1. Σ17 (410)[001] symmetric tilt boundary of a rock-salt MgO bicrystal: DFT (r2SCAN) distance from the center of the largest interstitial hole to the nearest nucleus 2.73 Å
2. the gas-phase reaction GaH2(OEt) → GaH(OEt) + H: ωB97M-V//PBE0-D3(BJ) (remark: not checked against measurements) bond dissociation enthalpy (BDE) at 298 K 332.4 kJ/mol, reaction Gibbs free energy at 298 K and 1 bar 297 kJ/mol, reaction Gibbs free energy at 500 K and 1 bar 272 kJ/mol, reaction Gibbs free energy at 700 K and 1 bar 247 kJ/mol
3. Cl_O in an amorphous-HfO2 stack with TaN(001) electrodes on both sides, 2.0 angstrom from the electrode's outer atomic plane at interface no. 1, bonding partners 3 Hf and 1 Ta, 8.0×10¹³ per square centimetre: LAK (remark: one site in one model; not checked against measurements) E_f at the electrode's EF (Cl2 and O2 molecule references) 4.84 eV
4. third intermediate in the aqueous cleavage of the Si-Si bond of SiH2(SiH3)-SiH3 (a cluster model of silicon) by F⁻, 1 further explicit water, etchant at 1 mol/L, associative path; at this point: with the bond broken and a new group on the center: B3LYP-D4/C-PCM Si(central)–Si(leaving) bond length 4.651 Å